| compound | symmetry | system | functional | remark | result |
|---|---|---|---|---|---|
| Pt$_{2}$B | P6$_{3}$/mmc, #194 | +2.25% (0001) biaxial strain | PET-OMat-S (machine-learned potential) | - | E$_{strained}$ − E$_{unstrained}$ 9.136 meV/atom; mean in-plane stress (negative in compression) 5.109 GPa |
| ordered AlAs$_{0.4}$Sb$_{0.6}$ | I$\bar{4}$m2, #119 | (001) plane strained biaxially by +2%, remaining dimensions unchanged | DFT-PBEsol | - | E$_{strained}$ − E$_{unstrained}$ 8.430 meV/atom; mean in-plane stress (negative in compression) 2.474 GPa |
| AlBN2 | Pm | -0.75% biaxial strain in the (100) plane | DFT (LDA) | - | E$_{strained}$ − E$_{unstrained}$ 1.138 meV/atom; mean in-plane stress (negative in compression) -2.462 GPa |
| ZrSSe | P2$_{1}$/m, #11 | +1.5% (100) biaxial strain | rVV10 | - | E$_{strained}$ − E$_{unstrained}$ 4.561 meV/atom; mean in-plane stress (negative in compression) 1.929 GPa |
| tetragonal SrC2 | I4/mmm | -0.5% biaxial strain in the (100) plane | DFT-r2SCAN | - | E$_{strained}$ − E$_{unstrained}$ 0.467 meV/atom; mean in-plane stress (negative in compression) -0.719 GPa |
| Ag$_{8}$SF$_{6}$ | R$\bar{3}$, #148 | +1.5% (10$\bar{1}$0) biaxial strain | PET-MAD-S 1.6 (machine-learned potential) | - | E$_{strained}$ − E$_{unstrained}$ 0.411 meV/atom; mean in-plane stress (negative in compression) 0.326 GPa |
| ordered Mg$_{0.5}$Zn$_{0.5}$Se | R$\bar{3}$m, #166 | -3.6% (10$\bar{1}$0) biaxial strain | SCAN+rVV10 | - | E$_{strained}$ − E$_{unstrained}$ 25.05 meV/atom; mean in-plane stress (negative in compression) -6.003 GPa |
| epsilon-bismuth oxide | - | -3% (100) biaxial strain | DFT-r2SCAN | - | E$_{strained}$ − E$_{unstrained}$ 10.14 meV/atom; mean in-plane stress (negative in compression) -3.087 GPa |
| manganese aluminum | Pm$\bar{3}$m, #221 | -1.6% (110) biaxial strain | DFT-r2SCAN | doubtful | E$_{strained}$ − E$_{unstrained}$ 5.971 meV/atom |
| AgCuIn2Se4 | I-4 | +1.5% shear strain between [001] and [100] | DFT-r2SCAN | - | E$_{strained}$ − E$_{unstrained}$ 0.463 meV/atom; σ$_{shear}$ 0.379 GPa |
| GeSi$_{5}$ | I$\bar{4}$m2, #119 | uniaxial [001] strain of -0.8% | DFT-PBEsol | - | E$_{strained}$ − E$_{unstrained}$ 0.473 meV/atom; stress along the uniaxial loading direction (positive for tension) -0.922 GPa |
| B$_{3}$PAsSb | Cm, #8 | uniaxial [100] strain of -0.8% | PET-OMAD-S (machine-learned potential) | - | E$_{strained}$ − E$_{unstrained}$ 0.745 meV/atom; stress along the uniaxial loading direction (positive for tension) -2.138 GPa |
| BaCu$_{2}$O$_{2}$ | I4$_{1}$/amd, #141 | shear strain of +4.5% between the [100] and [001] directions | r²SCAN+D3(BJ) | - | E$_{strained}$ − E$_{unstrained}$ 1.881 meV/atom; σ$_{shear}$ 0.827 GPa |
| RbKAlF$_{5}$ | Pmmm, #47 | shear strain of +4.5% between the [010] and [100] directions | DFT (LDA) | - | E$_{strained}$ − E$_{unstrained}$ 1.801 meV/atom; σ$_{shear}$ 0.817 GPa |
| Sr$_{2}$PtAl | R3m, #160 | uniaxial [11$\bar{2}$0] strain of +2% | optB88-vdW | doubtful | E$_{strained}$ − E$_{unstrained}$ 1.041 meV/atom |
| In4BiSb3 | P-43m | +0.8% uniaxial strain along [001] | MACE-MPA-0 (machine-learned potential) | - | E$_{strained}$ − E$_{unstrained}$ 0.184 meV/atom; stress along the uniaxial loading direction (positive for tension) 0.203 GPa |